First-principles data

According to HISS, NiAu5 [Cmmm] has a V/N of 16.4 A^3/atom.

According to SCAN+rVV10, Te4As3PI4 [#156] has a V/N of 31.4 A^3/atom.

At the HSE06 level, TiTaCr4 [#216] shows a V/N of 13.2 A^3/atom.

At the SOGGA11 level, MoPt5 [#65] shows a V/N of 15.2 A^3/atom.

According to r2SCAN+D3(BJ)-ATM, CsKGeCl6 [#216] has a V/N of 27.7 A^3/atom.

According to PBEsol, ordered RbSbS0.5Te1.5 [#1] has a V/N of 38.6 A^3/atom.

At the PBEsol level, InGa3P4 [Pm] (at 1.5 GPa) shows a V/N of 21.0 A^3/atom.

At the r²SCAN level, LaMoN3 [#26] (uniaxial strain ε = -1.6% along [010]) shows a V/N of 13.2 A^3/atom.